First-principles data

formula	space group	system	theory	remark	result
Zr3Pd2Si4	C2/m	-	DFT-PBEsol	-	density of states within about 0.2 eV of the Fermi energy 0.370 states/eV per atom
Ca2ScAg4Ge3	P-4m2	-	AM05	-	density of states within about 0.2 eV of the Fermi energy 0.419 states/eV per atom
Ti2InC	R3m	-	DFT-r2SCAN	-	density of states within about 0.2 eV of the Fermi energy 0.304 states/eV per atom; Fermi velocity averaged over the Fermi surface 4.529 10⁵ m/s
TaPtS2Se2	P2/m	at 2 GPa	r2SCAN+D3(BJ)	-	density of states within about 0.2 eV of the Fermi energy 0.524 states/eV per atom
AlB2-type PuB2	-	+2% strain applied along the [0001] axis	DFT-HSE06	not the ground state	density of states within about 0.2 eV of the Fermi energy 0.471 states/eV per atom; spin polarisation near the Fermi level 19.66 %; largest atomic spin magnetic moment 4.372 μ_B
GeSiC	P-3m1	biaxial ε_∥ = -2.4%, (0001) plane	r2SCAN+rVV10	-	density of states within about 0.2 eV of the Fermi energy 0.158 states/eV per atom; strain energy 20.04 meV atom⁻¹; mean in-plane stress (negative in compression) -9.307 GPa
Pd2Ni3In2	C2/m	+3% shear strain between [100] and [010]	DFT-r2SCAN	-	density of states within about 0.2 eV of the Fermi energy 0.668 states/eV per atom; strain energy 2.551 meV atom⁻¹; τ 1.922 GPa
Ti2Co4NiIr	P4/mmm	on the lattice of Ti2Co4IrPt	optB86b-vdW	-	density of states within about 0.2 eV of the Fermi energy 1.291 states/eV per atom; spin polarisation near the Fermi level -20.16 %; largest atomic spin magnetic moment 0.317 μ_B
VTiTaB3	Imm2	same cell size and shape as VTiTaC3	rev-vdW-DF2	-	density of states within about 0.2 eV of the Fermi energy 0.257 states/eV per atom
ScAuAl	P-62m	-	HSE12s	-	density of states within about 0.2 eV of the Fermi energy 0.226 states/eV per atom
InNi4Ga3	R-3m	-	DFT-PBEsol	-	density of states within about 0.2 eV of the Fermi energy 0.445 states/eV per atom
HfTi2C2	P3m1	at 2.5 GPa	DFT-HSE06	-	density of states within about 0.2 eV of the Fermi energy 0.221 states/eV per atom